{"formula": "LaIrIn2", "sg": "Cmcm", "xc": "r²SCAN", "interband imaginary permittivity ε″ at 0.5 eV": 52, "interband imaginary permittivity ε″ at 0.75 eV": 25, "interband imaginary permittivity ε″ at 1 eV": 18, "interband imaginary permittivity ε″ at 1.25 eV": 16, "interband imaginary permittivity ε″ at 1.5 eV": 20, "interband imaginary permittivity ε″ at 2 eV": 19}